* Cd5SSe2Te2 (space group R3m): Stillinger-Weber (force field) elastic constant C44 24.46 GPa, Poisson's ratio (Hill average) 0.275, longitudinal speed of sound in a polycrystal 3.827 km/s, transverse speed of sound in a polycrystal 2.133 km/s, elastic Debye temperature 229.0 K
* tantalum niobium phosphide TaNb₂P₃ (space group P6̄m2): DFT-r2SCAN elastic constant C44 191.0 GPa
* CoNiCu intermetallic (space group P3m1): EAM (force field) elastic constant C44 60.00 GPa, Poisson's ratio (Hill average) 0.302, longitudinal speed of sound in a polycrystal 5.280 km/s, transverse speed of sound in a polycrystal 2.810 km/s, elastic Debye temperature 417.0 K
* TaNiAl2 (space group I-4m2): MACE-MPA-0 (machine-learned potential) elastic constant C44 55.74 GPa, Poisson's ratio (Hill average) 0.358
* Cd₆STe₅ (space group P4̄m2): Stillinger-Weber (force field) elastic constant C44 25.79 GPa, Poisson's ratio (Hill average) 0.291, longitudinal speed of sound in a polycrystal 3.598 km/s, transverse speed of sound in a polycrystal 1.953 km/s, elastic Debye temperature 203.6 K
* vanadium tin sulfide VSnS₄ (space group P3m1): MACE-MPA-0+D3(BJ) (machine-learned potential) elastic constant C44 5.41 GPa, Poisson's ratio (Hill average) 0.325
* CoAuTl₂Al₂ intermetallic (space group R3̄m): MACE-MPA-0 (machine-learned potential) elastic constant C44 17.92 GPa
* strontium cadmium tin hydride SrCdSnH₂ (space group P3m1): vdW-DF-cx elastic constant C44 32.26 GPa